With DFT-r2SCAN, we obtain for the point defect Hf(Mo) in wolframite-type MoNiO₄ (1 in 4) (remark: not the ground state) an a-axis lattice constant of 4.540 Å, a unit cell dimension b of 5.566 Å, a lattice constant c of 4.937 Å, a mean dopant-site bond length (CN = 6) of 2.080 Å and a relative variation of the volume per atom of -0.890 %.
Calculations on the point defect Pd(Ag) (site 4 of 9) in Sn₄Ag₉Au₃ (space group P3m1, no. 156) (2.78% Pd) with DFT-r2SCAN yield an a-axis lattice constant of 3.068 Å, a lattice constant c of 38.18 Å, a mean dopant-site bond length (CN = 12) of 2.977 Å and a relative variation of the volume per atom of -0.359 %.
Calculations on SrMo6S8 (space group R-3) with DFT-r2SCAN yield an a-axis lattice constant of 9.289 Å and a lattice constant c of 11.61 Å. As measured, it has a = 9.23, c = 11.47 Å (rhombohedral, hexagonal axes).
Calculations on CaMg2PBi (space group P3m1) with DFT-r2SCAN yield an a-axis lattice constant of 4.490 Å and a lattice constant c of 7.340 Å.
With DFT-r2SCAN, we obtain for the point defect Pt(Pd) (site 1 of 3) in Sn₂CuNiPd₄ (space group Pmmm, no. 47) (6.25% Pt) an a-axis lattice constant of 3.892 Å, a unit cell dimension b of 4.027 Å, a lattice constant c of 7.717 Å, a mean dopant-site bond length (CN = 12) of 2.778 Å and a relative variation of the volume per atom of 0.070 %.
Calculations on Ga6P2AsSb3 (space group P1) with DFT-r2SCAN yield an a-axis lattice constant of 4.104 Å, a unit cell dimension b of 6.776 Å and a lattice constant c of 10.85 Å.
Calculations on the point defect Ni(Co) (next to 2 Ge and 2 P) in Co₄Ca₂Ge₃P (space group P4mm, no. 99) (25% Ni) with DFT-r2SCAN yield an a-axis lattice constant of 3.930 Å, a lattice constant c of 10.09 Å, a mean dopant-site bond length (CN = 4) of 2.296 Å and a relative variation of the volume per atom of 0.550 %.
Calculations on Fe3CoPt2Ni2 (space group Pmmm) with DFT-PBEsol yield an a-axis lattice constant of 3.652 Å, a unit cell dimension b of 3.673 Å and a lattice constant c of 7.187 Å.
Calculations on Cd₂YSbO₆ (space group R3, no. 146) with DFT-r2SCAN yield an a-axis lattice constant of 5.601 Å and a lattice constant c of 14.56 Å.
With DFT-r2SCAN, we obtain for the point defect Cd(Al) (next to 1 As and 3 P) in Al₆P₅As (space group C222, no. 21) (1 in 24) an a-axis lattice constant of 5.534 Å, a unit cell dimension b of 16.57 Å, a lattice constant c of 5.522 Å, a mean dopant-site bond length (CN = 4) of 2.543 Å and a relative variation of the volume per atom of 0.838 %.
With DFT-PBEsol, we obtain for W2Fe3Si (space group P63/mmc) an a-axis lattice constant of 4.698 Å, a lattice constant c of 7.555 Å, a crystallographic density Dx of 12.96 g/cm³, an avg. NN distance rNN of 2.444 Å and a shortest interatomic distance of 2.288 Å.
Calculations on the point defect O(F) (site 3 of 4) in VNaF₄ (space group P2₁/c, no. 14) (1 in 32) with DFT-r2SCAN yield an a-axis lattice constant of 7.831 Å, a unit cell dimension b of 5.308 Å, a lattice constant c of 7.475 Å, a mean dopant-site bond length (CN = 2) of 1.770 Å and a relative variation of the volume per atom of -0.427 %.